With an optimally tuned hybrid (PBE-based, with a spin-orbit correction), we obtain for MgScInSe4 in No. 74 a calculated excess of the least direct gap over the band gap, by the optimally tuned hybrid of 0.00 eV. Calculations on Ba3Sr3Be2O8 in No. 174 with an optimally tuned hybrid (PBE-based, with a spin-orbit correction) yield a calculated excess of the least direct gap over the band gap, by the optimally tuned hybrid of 0.09 eV. With an optimally tuned hybrid (PBE-based, with a spin-orbit correction), we obtain for Cs6RbSiAs7S15 in No. 1 a calculated excess of the least direct gap over the band gap, by the optimally tuned hybrid of 0.04 eV. With an optimally tuned hybrid (PBE-based, with a spin-orbit correction), we obtain for YAgScGaO5 in No. 157 a calculated excess of the least direct gap over the band gap, by the optimally tuned hybrid of 0.00 eV. With an optimally tuned hybrid (PBE-based, with a spin-orbit correction), we obtain for Li2MgHfO4 in No. 13 a calculated excess of the least direct gap over the band gap, by the optimally tuned hybrid of 0.11 eV. Calculations on Cu2GaAlO4 in P-3m1 with an optimally tuned hybrid (PBE-based, with a spin-orbit correction) yield a calculated excess of the least direct gap over the band gap, by the optimally tuned hybrid of 1.01 eV. With an optimally tuned hybrid (PBE-based), we obtain for alpha-LiAlO2 a calculated excess of the least direct gap over the band gap, by the optimally tuned hybrid of 0.10 eV, a tuned share of exact exchange at short range of 35.6 % and a spread of the Wannier function that it's tuned on of 0.85 Å². With an optimally tuned hybrid (PBE-based, with a spin-orbit correction), we obtain for HgF2·H2O in No. 4 a calculated excess of the least direct gap over the band gap, by the optimally tuned hybrid of 0.01 eV. Calculations on Cd2AlTaO6 in No. 14 with an optimally tuned hybrid (PBE-based, with a spin-orbit correction) yield a calculated excess of the least direct gap over the band gap, by the optimally tuned hybrid of 0.00 eV. With an optimally tuned hybrid (PBE-based, with a spin-orbit correction), we obtain for Na2Mo2O7 in C2/m a calculated excess of the least direct gap over the band gap, by the optimally tuned hybrid of 0.17 eV. With an optimally tuned hybrid (PBE-based, with a spin-orbit correction), we obtain for LiMg2AlTe4 in No. 121 a calculated excess of the least direct gap over the band gap, by the optimally tuned hybrid of 0.00 eV. With an optimally tuned hybrid (PBE-based, with a spin-orbit correction), we obtain for NaMg2GaTe4 in No. 31 a calculated excess of the least direct gap over the band gap, by the optimally tuned hybrid of 0.12 eV. Calculations on Ag3TaTe3Se in Pmn21 with an optimally tuned hybrid (PBE-based, with a spin-orbit correction) yield a calculated excess of the least direct gap over the band gap, by the optimally tuned hybrid of 0.16 eV. Calculations on MgZnSi2P4 in No. 82 with an optimally tuned hybrid (PBE-based, with a spin-orbit correction) yield a calculated excess of the least direct gap over the band gap, by the optimally tuned hybrid of 0.00 eV. With an optimally tuned hybrid (PBE-based), we obtain for CaBe8N6 in No. 12 a calculated excess of the least direct gap over the band gap, by the optimally tuned hybrid of 0.27 eV, a tuned share of exact exchange at short range of 26.8 % and a spread of the Wannier function that it's tuned on of 1.46 Å². Calculations on AlAsSe3 in No. 12 with an optimally tuned hybrid (PBE-based, with a spin-orbit correction) yield a calculated excess of the least direct gap over the band gap, by the optimally tuned hybrid of 0.30 eV.